- SiO2 molecular sieve of framework type CFI (250 K, 1 bar): PBE-D3(BJ) energy above the quartz form 9.08 kJ/mol per T